Calculated properties

[r2SCAN with semicore states] amorphous ternary oxide containing indium and zinc in a mole ratio of 5 to 1, In atom (bonded to 5 O at 2.04 to 2.18 Å), melt-quench model no. 3, without defects (remark: such values missed their lab check, which had only other elements; a learned potential made the glass): ¹¹⁵In nuclear quadrupole coupling constant (C_Q) = 125 MHz
[DFT-r2SCAN] amorphous In2O3, In atom (bonded to 5 O; to 6 O without the defect; 2.37 Å from the defect) at an O vacancy (charge +2; the missing O was bonded to 4 In; nearest metals In at 2.4 Å, In at 2.4 Å, In at 2.4 Å, In at 2.5 Å and In at 3.1 Å) (remark: such values missed their lab check, which had only other elements; a learned potential made the glass): ¹¹⁵In nuclear quadrupole coupling constant (C_Q) = -392 MHz, quadrupolar asymmetry parameter ηQ = 0.89
[LAK on r2SCAN geometries] amorphous ternary oxide containing indium and zinc in a mole ratio of 2 to 1, In atom (bonded to 5 O; 3.17 Å from the defect) at an O vacancy holding two H (charge 0; as two H on metals; the missing O was bonded to 3 In and 1 Zn; nearest metals In at 2.0 Å, In at 2.1 Å, In at 2.4 Å, Zn at 2.7 Å and In at 3.3 Å) (remark: such values missed their lab check, which had only other elements; a learned potential made the glass): ¹¹⁵In nuclear quadrupole coupling constant (C_Q) = 178 MHz
[HSE06 on r2SCAN geometries] amorphous ternary oxide containing indium and gallium in a mole ratio of 2 to 1, In atom (bonded to 6 O and 1 H; to 6 O without the defect; 1.94 Å from the defect) at interstitial H (charge -1; as H on metal; nearest metals In at 1.9 Å, In at 1.9 Å, Ga at 2.6 Å, In at 3.2 Å and Ga at 3.3 Å) (remark: such values missed their lab check, which had only other elements; a learned potential made the glass; usually not the lowest form at this charge; includes a lasting rearrangement of the glass): ¹¹⁵In nuclear quadrupole coupling constant (C_Q) = -130 MHz
[LAK on r2SCAN geometries] amorphous mixed oxide of indium, gallium and zinc in the atomic proportions 3:1:1, In atom (bonded to 6 O at 2.15 to 2.28 Å), melt-quench model no. 5, without defects (remark: such values missed their lab check, which had only other elements; a learned potential made the glass): ¹¹⁵In nuclear quadrupole coupling constant (C_Q) = -121 MHz
[DFT-r2SCAN] amorphous In-Ga oxide (In:Ga = 3:1), In atom (bonded to 5 O; 3.88 Å from the defect) at interstitial H (charge -1; as a hydroxyl; nearest metals Ga at 2.4 Å, In at 2.4 Å, In at 2.5 Å, In at 2.7 Å and In at 3.5 Å) (remark: such values missed their lab check, which had only other elements; a learned potential made the glass; metals trap two of the electrons, and in HSE06 such forms are almost never as stable as charge +1; includes a lasting rearrangement of the glass): ¹¹⁵In nuclear quadrupole coupling constant (C_Q) = 309 MHz, quadrupolar asymmetry parameter ηQ = 0.41
[HSE06 on r2SCAN geometries] amorphous mixed oxide of indium, gallium and zinc in the atomic proportions 3:2:1, In atom (with a share of the trapped electrons; neighbours O at 2.18, 2.21, 2.23 and 2.32 Å; nearest metal In at 3.19 Å; 1.69 Å from the defect) at an O vacancy (charge 0; the missing O was bonded to 3 In; nearest metals In at 1.7 Å, In at 2.0 Å, In at 2.3 Å, Ga at 3.0 Å and Ga at 3.5 Å) (remark: such values missed their lab check, which had only other elements; a learned potential made the glass): ¹¹⁵In nuclear quadrupole coupling constant (C_Q) = -118 MHz, quadrupolar asymmetry parameter ηQ = 0.38
[HSE06 on r2SCAN geometries] amorphous mixed oxide of indium, gallium and zinc in the atomic proportions 2:3:1, In atom (with a share of the trapped electrons; neighbours O at 2.10, 2.13 and 2.16 Å; nearest metal Ga at 2.65 Å; 1.34 Å from the defect) at an O vacancy (charge 0; the missing O was bonded to 1 In and 2 Ga; nearest metals In at 1.3 Å, Ga at 1.8 Å, Ga at 2.4 Å, In at 3.3 Å and Zn at 3.5 Å) (remark: such values missed their lab check, which had only other elements; a learned potential made the glass; the sign means little, as η is near 1): ¹¹⁵In nuclear quadrupole coupling constant (C_Q) = -302 MHz, quadrupolar asymmetry parameter ηQ = 0.94